{"compound": "scheelite WCaO4", "method": "r²SCAN", "self-trapped electron level depth [eV]": 1.87, "E_ST (electron) [eV]": 0.82}
{"compound": "Ta3LuO9", "space_group": "P21/m, monoclinic", "method": "r²SCAN", "self-trapped electron level depth [eV]": 0.74, "E_ST (electron) [eV]": 0.17}
{"compound": "Sr5B4TeO14", "space_group": "P4/mnc, tetragonal", "method": "r²SCAN", "self-trapped electron level depth [eV]": 2.99, "E_ST (electron) [eV]": 1.35, "energy level below the CBM of an electron self-trapped on B [eV]": 0.00}
{"compound": "wolframite-type ScTaO4", "space_group": "P2/c", "method": "r²SCAN", "self-trapped electron level depth [eV]": 1.19, "E_ST (electron) [eV]": 0.41, "self-trapping energy of a metal- or metalloid-centered electron polaron [eV]": 0.41}
{"compound": "apatite-type Re3Ba5O15I", "method": "r2SCAN+rVV10", "self-trapped electron level depth [eV]": 1.58, "E_ST (electron) [eV]": 0.78, "energy level below the CBM of an electron self-trapped on Re [eV]": 1.58}
{"compound": "CaHf(BO3)2", "space_group": "R-3", "method": "r²SCAN", "self-trapped electron level depth [eV]": 1.77, "E_ST (electron) [eV]": 0.66, "energy level below the CBM of an electron self-trapped on B [eV]": 0.00}
{"compound": "ferroelectric NbLiO3", "method": "r²SCAN", "self-trapped electron level depth [eV]": 0.99, "E_ST (electron) [eV]": 0.37, "self-trapping energy of a metal- or metalloid-centered electron polaron [eV]": 0.37}
{"compound": "Ca2LaTaO6", "space_group": "Pc", "method": "r²SCAN", "self-trapped electron level depth [eV]": 1.71, "E_ST (electron) [eV]": 0.62, "energy level below the CBM of an electron self-trapped on Ta [eV]": 1.71}
{"compound": "Si2ON2", "space_group": "Cmc21, orthorhombic", "method": "r²SCAN", "self-trapped electron level depth [eV]": 3.23, "E_ST (electron) [eV]": 0.17, "self-trapping energy of a metal- or metalloid-centered electron polaron [eV]": 0.00}
{"compound": "V3BiO9", "space_group": "C2221, orthorhombic", "method": "r²SCAN", "self-trapped electron level depth [eV]": 1.58, "E_ST (electron) [eV]": 0.67}
{"compound": "VCdCuO4", "space_group": "Cmcm, orthorhombic", "method": "r²SCAN", "self-trapped electron level depth [eV]": 0.69, "E_ST (electron) [eV]": 0.27, "self-trapping energy of a metal- or metalloid-centered electron polaron [eV]": 0.27}
{"compound": "V2CaO6", "space_group": "C2/m, monoclinic", "method": "r²SCAN", "self-trapped electron level depth [eV]": 1.39, "E_ST (electron) [eV]": 0.58}
{"compound": "Au2Ba5O8", "space_group": "I4/mmm, tetragonal", "method": "r²SCAN", "self-trapped electron level depth [eV]": 1.55, "E_ST (electron) [eV]": 0.47, "energy level below the CBM of an electron self-trapped on Au [eV]": 1.55}
{"compound": "MoLa2O6", "space_group": "I-42m, tetragonal", "method": "r²SCAN", "self-trapped electron level depth [eV]": 2.06, "E_ST (electron) [eV]": 0.89}
{"compound": "cubic ZrO2", "space_group": "Fm-3m, cubic", "method": "r²SCAN", "self-trapped electron level depth [eV]": 0.96, "E_ST (electron) [eV]": 0.07, "energy level below the CBM of an electron self-trapped on Zr [eV]": 0.96}
{"compound": "HgReO4", "space_group": "P21/c", "method": "r2SCAN+rVV10", "self-trapped electron level depth [eV]": 1.04, "E_ST (electron) [eV]": 0.30, "energy level below the CBM of an electron self-trapped on Re [eV]": 1.04}
{"compound": "Ti3La4O12", "space_group": "R-3, rhombohedral", "method": "r²SCAN", "self-trapped electron level depth [eV]": 1.24, "E_ST (electron) [eV]": 0.50}
{"compound": "CuKO2", "space_group": "Cmcm, orthorhombic", "method": "r²SCAN", "self-trapped electron level depth [eV]": 0.81, "E_ST (electron) [eV]": 0.19, "energy level below the CBM of an electron self-trapped on Cu [eV]": 0.81}
{"compound": "La2Mo3O12", "space_group": "C2/c", "method": "r²SCAN", "self-trapped electron level depth [eV]": 1.87, "E_ST (electron) [eV]": 0.85}
{"compound": "BiYO3", "space_group": "R3c, rhombohedral", "method": "r²SCAN", "self-trapped electron level depth [eV]": 2.72, "E_ST (electron) [eV]": 0.79, "self-trapping energy of a metal- or metalloid-centered electron polaron [eV]": 0.79}
{"compound": "zircon-type NbBO4", "method": "r²SCAN", "self-trapped electron level depth [eV]": 0.59, "E_ST (electron) [eV]": 0.18}
{"compound": "ordered PbZr0.75Ti0.25O3", "space_group": "Pm, monoclinic", "method": "r²SCAN", "self-trapped electron level depth [eV]": 1.43, "E_ST (electron) [eV]": 0.62, "self-trapping energy of a metal- or metalloid-centered electron polaron [eV]": 0.62}
{"compound": "Y2Ba4O7", "space_group": "P21/c, monoclinic", "method": "r²SCAN", "self-trapped electron level depth [eV]": 1.23, "E_ST (electron) [eV]": 0.39, "energy level below the CBM of an electron self-trapped on Ba [eV]": 1.23}
{"compound": "lanarkite-type MoPb2O5", "method": "r2SCAN+rVV10", "self-trapped electron level depth [eV]": 1.42, "E_ST (electron) [eV]": 0.48, "self-trapping energy of a metal- or metalloid-centered electron polaron [eV]": 0.48}
{"compound": "Nb2Li8O9", "space_group": "P-1, triclinic", "method": "r²SCAN", "self-trapped electron level depth [eV]": 1.31, "E_ST (electron) [eV]": 0.41, "energy level below the CBM of an electron self-trapped on Nb [eV]": 1.31}
{"compound": "TiUNa2O6", "space_group": "R3, rhombohedral", "method": "r²SCAN", "self-trapped electron level depth [eV]": 1.66, "E_ST (electron) [eV]": 0.84}
{"compound": "TiNaKO3", "space_group": "C2/c, monoclinic", "method": "r²SCAN", "self-trapped electron level depth [eV]": 1.94, "E_ST (electron) [eV]": 0.82, "self-trapping energy of a metal- or metalloid-centered electron polaron [eV]": 0.82}
{"compound": "Sc2MoO6", "space_group": "P42/mnm", "method": "r²SCAN", "self-trapped electron level depth [eV]": 1.28, "E_ST (electron) [eV]": 0.51, "self-trapping energy of a metal- or metalloid-centered electron polaron [eV]": 0.51}